Simulation summary

Crystal  Functional  VBO (film − the substrate) [eV]  CBO (film − the substrate) [eV]
CaS(100)/Ca4P2O(001)  r2SCAN+rVV10 with HSE06 band edges  -1.50  -0.136
GaF3(01-12)/ferroelectric orthorhombic HfO2(100)  r2SCAN+rVV10 with HSE06 band edges  -2.08  -0.359